With LDA, we obtain for hcp Hf (P63/mmc) a DOS within ~0.2 eV of E_F of 0.805 states/eV per atom. With PBEsol, we obtain for RuNiAl2 (#123) a volume per atom of 12.6 Å^3/atom. Calculations on Mg2SnGeO6 (#146) (+1% biaxial strain in the (0001) plane) with rigid-ion Morse (force field) yield a volume per atom of 10.8 Å^3/atom. Calculations on alpha-PbO2-type SnO2 (Pbcn) with PBE (remark: doubtful) yield a hole effective mass (harmonic mean over directions) of 2.352 m₀.